CoFe2Mn2 (R-3m), (12-35) face by r2SCAN => electron work function 4.01 eV
CaCoTeO5 (C2/c) by r2SCAN+U => magnetization M 0.00 μB per atom